First-principles data

We ran transition-state theory on rev-vdW-DF2//r2SCAN+rVV10 (no better than guessing on published processes) on the initial uptake of HfCl4 after the inhibitor (dimethylamino)trimethylsilane (100 Pa; a layer with a one-molecule gap in each cell wherever it stays) on clean C54-TiSi$_{2}$(001) relative to a-SiO$_{2}$ with a surface coverage of 4.1 OH nm⁻² (precursor pressure of 10 Pa) (remark: this method missed its lab check on sticking probabilities; first steps on ideal surfaces, not a film's selectivity; one patch of a glass that a learned potential made; the slab has a lower form; this approach missed its lab check on selectivity; uptake on SiO2 may be too high; uptake on TiSi2(001) is rough) and found that its log10 of the uptake rate on TiSi2(001) over that on SiO2 (150 °C) is 3.1 and its log10 of the uptake rate on TiSi2(001) over that on SiO2 (250 °C) is 3.4.